Computed values

Compound  Space group  System  Theory  Remark  Principal ²⁹Si hyperfine value (smallest in size) [MHz]  Principal ²⁹Si hyperfine value (middle in size) [MHz]  Principal ²⁹Si hyperfine value (largest in size) [MHz]
c-elemental silicon  -  complex of a substitutional Au dopant and a H interstitial defect, charge -1, spin 1/2, about C1 symmetry, nucleus: Si with 3 Si at 2.31 to 2.36 Å, 1 Au at 2.43 Å and 1 H at 2.55 Å, 3.91 Å from the atom with the most spin  HSE  the isotropic part lacks core polarization  -54.8  -56.1  -116
4H-SiC  P63mc  interstitial Fe, 4H polytype, charge -1, spin 1/2, about C1 symmetry, nucleus: Si with 4 C at 1.87 to 1.95 Å and 1 Fe at 2.25 Å, 2.25 Å from the atom with the most spin  HSE  the isotropic part lacks core polarization  8.55  11.4  12.5